Simulation summary

TASK predicts that tetragonal Co3RhTi4 [No. 123] (constrained to the Sc4RhCo3 lattice) (remark: doubtful) has a calculated electronic band gap of 0.00 eV.
DSH gives monoclinic H2ILi [No. 11] a calculated electronic band gap of 7.37 eV.